Crystal	Space group	System	Method	Remark	Lowest optical phonon at the zone centre (negative if imaginary) [cm⁻¹]
α-niobium dioxide	-	+2.4% shear strain between [001] and [110]	r2SCAN meta-GGA	-	72.12
PtN2O2	No. 166	-	MACE-MPA-0+D3(BJ) (machine-learned potential)	doubtful: it relaxed to a cell whose proportions differ from the given one's by over 8%	44.74
Ta4Pd3Pt	No. 42	-	EAM (force field)	doubtful: it relaxed to a cell whose proportions differ from the given one's by over 8%	-64.46
In5AlP6	No. 12	-	PET-MAD-S 1.6 (machine-learned potential)	-	35.31
CaNiCl6	No. 148	-	GGA-PBEsol	-	90.26
AgScInAl	No. 47	-	PET-OMAD-S (machine-learned potential)	-	72.77
USb (uranium antimonide)	No. 194	started as wurtzite	r2SCAN meta-GGA	doubtful	43.09
YPdP	No. 187	-	PET-OMat-S (machine-learned potential)	-	103.6
TaAsSe	No. 129	-	GGA-PBEsol	-	65.73
ZnHgSSe	P3m1	-3% biaxial strain in the (10-10) plane	r2SCAN meta-GGA	-	29.29
Sn2Zn2SeTe3	No. 139	-	PET-OMAD-S (machine-learned potential)	-	-60.78
CaNaAuGeS4	No. 5	-	PET-OMAD-S+D3(BJ) (machine-learned potential)	-	30.99
Au2CdSiS2Se2	C2	-	GGA-PBEsol	-	24.72
Mn2NiSn	No. 123	-	GGA-PBEsol	-	129.1
Pt3Cu2	No. 166	-	GGA-PBEsol	-	46.88
BaSrPBr	R3m	-	N12	-	63.78